Computed values

Crystal; System; Theory; Remark; Result
amorphous indium gallium oxide with an atomic In:Ga ratio of 2:1; O atom (neighbours Ga at 1.82 Å (which has 4 O), In at 2.06 Å (6 O), In at 2.06 Å (6 O)), pristine, quenched model 7, 1 eV broadening, energies calibrated against the measured ZnO peak; r²SCAN with a full core hole; "such values missed their lab check; a learned potential made the glass"; "O K-edge onset energy (σ = 0.25 Mb) 531.64 eV; center of mass of the O K-edge XAS spectrum between 528 and 548 eV 539.20 eV; energy position of peak 1 of 4 in the O K-edge X-ray absorption near-edge structure 533.6 eV; energy of the 2nd of 4 peaks in the O K-edge XANES 535.9 eV; hν at O K-edge XAS peak 3 of 4 541.0 eV; O K-edge XAS peak position (4th of 4 peaks) 547.3 eV"
fluorine interstitial (F_i) in low-density amorphous InGaZnO₄, density 5.24 g/cc; site mean; hybrid DFT (HSE06); "a learned potential made the glass; not checked against measurements; a lower hop is often missed; one hop doesn't show how mobile it is"; lowest F hopping barrier, q = -1 0.91 eV
EtCpH adsorbed on Al/Ru-terminated RuAl(110); EtCpH: 1-ethylcyclopentadiene; rev-vdW-DF2; this method missed its lab check on binding energies; "harmonic Gibbs free energy of adsorption at 10 Pa and 200 °C -0.75 eV; harmonic Gibbs free energy of adsorption at 10 Pa and 300 °C -0.45 eV; harmonic Gibbs free energy of adsorption at 10 Pa and 400 °C -0.15 eV"
clean (110) surface of molybdenum; "band of the antisymmetric stretch of H bonded to Mo and Si (mixed with the symmetric stretch of H bonded to Mo and Si; 4 modes per cell) at the reacting site after the step Si2H6 → SiH3* + SiH3*, A_cell = 1.1 nm²"; rev-vdW-DF2; "such values missed their lab check in r2SCAN+rVV10; the product may have lower forms"; mean harmonic wavenumber weighted by IR intensity 999 cm⁻¹